HSE06 on r2SCAN geometries gives SnO2 (P42/mnm) heavily doped with Bi to 1.1×10²¹ cm⁻³ (4.17% substitution of Sn) (periodic dopants in charge state q = 0, undoped lattice parameters from r2SCAN, w/o SOC) (remark: not checked against measurements; the conduction band edge is ill-defined) a majority-spin energy shift due to doping of the lowest-lying state of the split conduction band bottom of -1.325 eV, a spectral weight carried by the lowest component of the split majority-spin conduction band edge of 44 %, a shift of the second-lowest majority-spin component of the split CBM relative to the undoped CBM of 0.673 eV and a spectral weight of the second-lowest level into which the conduction band edge splits (majority spin) of 55 %.
HSE06-D3(BJ)//r2SCAN+rVV10 predicts that the reaction O-H* + HfCp(OMe)3 → O-Hf(C5H5)(OMe)2* + MeOH (HfCp(OMe)3 = (cyclopentadienyl)trimethoxohafnium) on OH-terminated a-MoO3 (4.1 OH/nm²) as a model for molybdenum native oxide (simulation cell cross-section 1.46 nm²) (remark: not checked against measurements; one patch of a glass that a learned potential made) has an E(separated products) − E(separated reactants) of -1.17 eV and a net reaction energy with reactants and products at infinite separation and the surface annealed of -1.20 eV.
r2SCAN+rVV10 predicts that antipolar orthorhombic (Pbca) ZrO2 with Gd on 3.12% of the cation sites, Sc on 3.12% of the cation sites and compensating vacancies on 1.56% of the O sites (stress-free, one quasi-random Zr30GdScO63 cell) (remark: not checked against measurements) has a ΔE relative to the polar Pca2_1 phase of -10.3 meV per formula unit.
hybrid DFT (HSE06) gives interstitial O near the interface of SiO2 on Si3N4 (2.4 Å into the amorphous Si3N4 from interface 1, bonded to 2 Si at charge 0, bonded to 2 Si at charge -2) (remark: one site in one model; a metastable level; this method missed its lab check) a 0/-1 trap level above the valence band edge of amorphous Si3N4 of 2.37 eV, an E_CBM(a-Si3N4) − ε(0/-1) of 2.07 eV, a 0/-1 trap level above the valence band edge of amorphous SiO2 of 4.79 eV, an E_CBM(a-SiO2) − ε(0/-1) of 2.69 eV, a -1/-2 trap level above the valence band edge of amorphous Si3N4 of 1.48 eV and an E_CBM(a-Si3N4) − ε(-1/-2) of 2.97 eV.
r2SCAN+rVV10 gives monoclinic (P21/c) Hf0.75Zr0.25O2 with Ga on 6.25% of the cation sites and compensating vacancies on 1.56% of the O sites (stress-free, one quasi-random Hf23Zr7Ga2O63 cell) an ECN of Ga of 5.2, a mean bond length at Ga sites of 1.989 Å, an ECN of Hf of 6.6, a mean bond length at Hf sites of 2.122 Å, an ECN of Zr of 6.5 and a mean bond length at Zr sites of 2.125 Å.
DFT (r2SCAN) gives an O_Se-N_Se pair in 2H-tungsten diselenide (P63/mmc) (2H polytype, at the measured lattice, charge -1, atom: O with 3 W at 2.09 Å and 1 N at 2.40 Å, part of the defect) a ground-state Bader charge of O of -1.08 e.
DFT (PBEsol) gives the band of the antisymmetric C-H stretch of CH3 bonded to Si (6 modes per cell) at the reacting site after the step O-H* + SiMe3(NMe2) → O-SiMe3* + HNMe2 on hydroxylated (0001) surface of α-Al2O3 at a bridging OH coverage of 15.3 nm⁻² (supercell cross-section 1.4 nm²) (remark: the product may have lower forms) a d_avg of the bonds involved in the stretching mode of 1.104 Å.
DFT (LDA) gives polar orthorhombic (Pca21) Hf0.5Zr0.5O2 with Be on 3.12% of the cation sites and compensating vacancies on 1.56% of the O sites ((111) film at +2% biaxial strain, one quasi-random Zr16Hf15BeO63 cell) (remark: not checked against measurements) a one third of the trace of the static dielectric tensor at fixed strain of 25.1, a κ along the surface normal of the film (static, fixed strain) of 24.9, an average high-frequency dielectric constant ε_∞ of 5.22, a static dielectric tensor component ε_11 at fixed strain, with 1 along the long axis a of 21.0, a b-axis static k value at fixed strain of 27.7 and a static relative permittivity ε_r along the polar c-axis at constant strain of 26.6.
HSE06 on r2SCAN geometries gives an O atom (bonded to 2 In and 2 Zn; 2.87 Å from the defect) at an O vacancy holding one H (charge -1; as H on metal; the missing O was bonded to 2 In and 1 Zn; nearest metals In at 1.9 Å, Zn at 2.1 Å, In at 2.2 Å, In at 3.2 Å and Zn at 3.6 Å) in amorphous indium-zinc oxide (1:1 In:Zn) (remark: such values missed their lab check; a learned potential made the glass; the structure isn't a minimum in HSE06; it may ionize in a larger cell; metals trap two of the electrons, and in HSE06 such forms are almost never as stable as charge +1) a ¹⁷O NMR quadrupolar coupling parameter C_Q of 1.39 MHz.
PBEsol ΔSCF on r2SCAN+rVV10 geometries gives an O atom (bonded to C, and to Si of the surface) of intact adsorbed COS on clean (010) face of orthorhombic NiSi (Pnma, shortest axis b) (adsorbed at an areal density of 0.89/nm²) (remark: its lab check passed, but had no case like this; the thin slab distorts; the surface is metastable, as it has a lower form) a binding energy of the O 1s photoemission line (zero at the Fermi level, calibrated using one measured line) of 531.91 eV.
DD-r2SCAN predicts that Be_C in cubic diamond (carbon) (total magnetic moment 1 μB for q = -1 and 0 μB for q = -2) has a (2-/-) CTL above the VBM of 2.38 eV and a (2-/-) CTL below the CBM of 3.21 eV.
r2SCAN+rVV10 gives the reaction [S]* + MoCp2H2 → H* + [S]MoH(C5H5)2* (MoCp2H2 = bis(cyclopentadienyl)dihydridomolybdenum) at a full inhibitor layer of butanethiol (bound by BuSH → C4H9* + S* + ½ H2; 2.7 per nm²) on bare W(110) (1.48 nm² cell) (remark: a spectator ligand has slipped on or left its metal) a net Bader charge of the reacting W atom at the TS of 0.51 e, a net Bader charge of the reacting S atom at the TS of -0.95 e, a net Bader charge of the reacting Mo atom at the TS of 1.37 e and a net Bader charge of the reacting H atom at the TS of -0.35 e.
DFT (r2SCAN) gives an extra Cu atom in hydrogenated amorphous silicon nitride (SiN:H) with 20% H (charge 0, mean over cells) (remark: not checked against measurements; the glass is a bond-switching model; charge or spin leaves the guest in some cells; the guest binds to a flaw of the glass in some cells) an activation barrier for moving 10 Å from the ground-state site of 1.57 eV.
DFT (r2SCAN) predicts that Rh_Ni in cubic nickel monoaluminide (NiAl) (Pm-3m) (remark: not checked against measurements) has a defect formation energy relative to the lowest-energy Rh site at the Ni-rich limit where a native defect becomes spontaneous of 0.00 eV, a defect formation energy relative to the lowest-energy Rh site at the Al-rich limit where a native defect becomes spontaneous of 0.00 eV and a formation energy relative to the most stable Rh site, at the midpoint of the chemical potential range of 0.00 eV.
ωB97M-V//ωB97X-D3(BJ) predicts that gaseous C2N2 (name: cyanogen) has a vertical ionisation energy (VIE) of 13.33 eV, an adiabatic ionization energy (AIE) of 13.11 eV and an electron affinity E(optimized neutral) − E(optimized anion) of 0.37 eV.
r2SCAN with semicore states predicts that an O atom (bonded to 3 Ga at 1.85 to 1.86 Å) in amorphous mixed oxide of indium, gallium and zinc in the atomic proportions 1:3:2 (quenched structure 7, no defects) (remark: such values missed their lab check; a learned potential made the glass) has a ¹⁷O NMR quadrupolar coupling parameter C_Q of 5.56 MHz.
r2SCAN-D4//ωB97X-D3(BJ) predicts that gaseous AuBr3 (name: gold tribromide) has a relative electronic energy of the triplet (singlet = 0) of 0.49 eV.
r2SCAN+rVV10 predicts that one Cr atom on free-standing monolayer h-BN with a four-atom hole (one N and its three neighbours) whose 6 rim atoms each carry one H (remark: not checked against measurements) has a penetration barrier through the sheet from the landing site of 1.11 eV.
LAK predicts that orthorhombic Au3In (Pmmn) (in the setting with a < b) (remark: not checked against measurements) has a (ρ₀λ)_a, constant mean free path of 8.45 ×10⁻¹⁶ Ω m², a resistivity–mean free path product for transport along b, constant-λ approximation of 9.27 ×10⁻¹⁶ Ω m², a ρλ along the c axis at constant λ of 10.5 ×10⁻¹⁶ Ω m² and a ρλ averaged over directions at constant λ of 9.33 ×10⁻¹⁶ Ω m².
CCSD(T)//PBE0-D3(BJ) predicts that the gas-phase reaction Ru(cod)(CO)3 → Ru(CO)3 + cod (cod: 1,5-cyclooctadiene) (remark: not checked against measurements) has an enthalpy of bond dissociation at 298 K of 255.9 kJ/mol.
rev-vdW-DF2 predicts that the reaction HiPr-amd* → iPr-amd* + H* on Co(0001) (HiPr-amd: N,N'-diisopropylacetamidine, iPr-amd: N,N'-diisopropylacetamidinate) has a transition-state N–H bond length for the bond being broken of 1.38 Å, a rigid-slab imaginary frequency at the first-order saddle point, given as a positive number of 1165 cm^-1, a q_Bader(ads) at the TS of -0.31 e and a zero-point vibrational energy correction to the forward reaction barrier of -0.19 eV.
r2SCAN + SOC + Boltzmann transport with a constant mean free path predicts that monoclinic La5Ru2 (C2/c) (r2SCAN-optimized geometry with lattice parameters b < c < a) (remark: the same calculation in r2SCAN missed its lab check) has a direction-averaged initial slope dρ_H/dB of the ordinary Hall resistivity at 295 K (negative if electron-like) of -0.101 ×10⁻¹⁰ m³/C.
r2SCAN-D4//ωB97X-D3(BJ) gives gaseous HfCp(NMe2)2 (name: (cyclopentadienyl)bis(dimethylamido)hafnium) (remark: not checked against measurements) a vertical ionisation energy (VIE) of 5.53 eV and an adiabatic ionization energy (AIE) of 5.27 eV.
rev-vdW-DF2//r2SCAN+rVV10 gives the reaction MoO2Br2 → MoO2Br2(HO)* (in which the surface's Si-O bond parts, with what it took from the surface in brackets) on β-Si3N4(0001) surface with OH and NH densities of 6.0 and 6.0 nm⁻², respectively (simulation cell cross-section 1.50 nm²) (remark: r2SCAN+rVV10 missed its lab check on barriers; the slab has a lower form) an activation energy E_a referenced to the adsorbed state of 1.54 eV and an apparent barrier (transition state vs. separated reactants) of 0.89 eV.